| formula | symmetry | system | functional | remark | result |
|---|---|---|---|---|---|
| cubic potassium germanium fluoride(110) | - | 11.6 Å slab | r2SCAN+rVV10 | - | CBM depth below vacuum 1.8 eV |
| K2NiF4-type calcium orthosilicate(100) | - | 7.1 Å slab | r²SCAN | - | surface formation energy 1.3 J/m^2 |
| rhombohedral KBrF6 (potassium hexafluorobromate(V)) | R-3m | Cs_K defect, 1 of 8 replaced | optB86b-vdW | doubtful: it includes the strain energy of another functional's geometry | substitution energy 0.0 eV |
| rock-salt HfN | Fm-3m | - | r²SCAN | - | near-Fermi-level density of states (DOS, window half-width ≈ 0.4 eV) 0.301 states/eV per atom |
| chalcopyrite silver indium disulfide | - | Cr_Ag defect, 1 of 8 replaced | GGA-PBEsol | doubtful: the moment doesn't fit the electron count, so bands are partly filled on this k-mesh | total spin moment m_s of the cell 4.817 μ_B; largest local magnetic moment (spin contribution) 3.637 μ_B |
| triclinic Ge23Se | P1 | near configuration | GFN1-xTB (tight binding) | doubtful: the cells may differ in a second way, such as a distortion that only some of them made, so their differences needn't come from the stated change | E(pair) − E(isolated defects) -1.413 eV |
| hexagonal AuNiMn4N2 | P-6m2 | - | GGA-PBEsol | without LO-TO splitting | maximum zone-center phonon frequency (no LO-TO splitting) 533 cm^-1 |
| orthorhombic NiRb2As2(100) | Cmcm | 6.8 Å slab | HISS | - | CBM depth below vacuum 1.1 eV |
| 2H-NbS2 | P63/mmc | Ge substituting for S, 6.25% Ge | DFT-LDA | - | near-Fermi-level density of states (DOS, window half-width ≈ 0.4 eV) 0.521 states/eV per atom |
| trigonal NbS (niobium(II) sulfide) | P3m1 | Sn_Nb defect, 1 of 18 replaced | r²SCAN | - | near-Fermi-level density of states (DOS, window half-width ≈ 0.4 eV) 0.603 states/eV per atom |
| orthorhombic Au5Cr3 | Cmmm | - | PET-OMat-S (machine-learned potential) | not the ground state | V/N 17 Å3/atom |
| trigonal Pd2PtFe9 | P-3m1 | - | EAM (force field) | without LO-TO splitting | maximum zone-center phonon frequency (no LO-TO splitting) 259 cm^-1 |